crystal, space group, case, method, remark, result
PbSnTe2, P21/m, -, r²SCAN+rVV10, -, average distance from the Te site to its first coordination shell 3.200 Å
MgCdHg4S6, Cm, -1.6% uniaxial strain along [100], DFT-r2SCAN, -, atomic volume 25.3 Å³ per atom
GaPdLaSi, "Cmcm, #63", -, DFT-HSE06, -, Θ_D (elastic) 331.6 K
GeBiSbSe4, "Cm, #8", -, DFT-r2SCAN, doubtful: it includes the strain energy of another functional's geometry, "E − E(Pm order, 67% unlike pairs) 2.506 meV/atom"
NiPd2Fe3, "C2/m, #12", at a pressure of 9 GPa, WC, -, DOS within ~0.2 eV of E_F 0.669 states/eV per atom; spin polarization near the Fermi level -57.33 %; max. atomic spin moment m_s 2.752 Bohr magnetons
Ag3NiO6, "Cmmm, #65", -, MS0, -, DOS within ~0.2 eV of E_F 0.493 states/eV per atom
BiIn2Sb, "P2_1/m, #11", "(100) biaxial strain, ε_∥ = +1.5%, ε_⊥ = 0", MS-PBEl, doubtful, DOS within ~0.2 eV of E_F 0.333 states/eV per atom
Al8Fe4Ti, "I4/mmm, #139", at a pressure of 5 GPa, DFT-PBEsol, -, DOS within ~0.4 eV of E_F 0.580 states/eV per atom; spin polarization near the Fermi level -12.17 %; G_VRH 101.1 GPa; Hill Young's modulus E_H 250.8 GPa; elastic stiffness constant C11 335.3 GPa; elastic stiffness constant C12 77.40 GPa